First-principles data

rev-vdW-DF2 run on AlGaSb2 in P6_3mc finished: formation energy per atom = 0.1 eV atom⁻¹
PBEsol run on WMnSrO6 in P312 (remark: without LO-TO splitting) finished: highest Γ-point phonon frequency = 784 cm-1
HISS run on Cr2Pd3Pt3 in Fmmm (remark: not the ground state) finished: near-Fermi-level density of states (DOS, window half-width ≈ 0.4 eV) = 0.478 states/eV per atom, spin polarization around the Fermi energy = -33.92 %, maximum site-projected spin moment = 3.696 μB
HISS run on Mg4FeHf in F-43m (remark: not the ground state) finished: magnetic moment = 0.1 μB per atom
PBEsol run on RuCuCe2Si2 in P-4m2, +1.5% biaxial strain in the (001) plane, other dimensions held (remark: doubtful) finished: near-Fermi-level density of states (DOS, window half-width ≈ 0.2 eV) = 2.463 states/eV per atom
r²SCAN+SOC run on Tl3RuY3Ge2 in P-62m finished: near-Fermi-level density of states (DOS, window half-width ≈ 0.2 eV) = 0.270 states/eV per atom
PBEsol run on In4NPSb2 in R3m finished: near-Fermi-level density of states (DOS, window half-width ≈ 0.2 eV) = 0.178 states/eV per atom
HSE06 run on InNiSr in Pnma (remark: doubtful: it includes the strain energy of another functional's geometry) finished: formation energy per atom = -0.3 eV atom⁻¹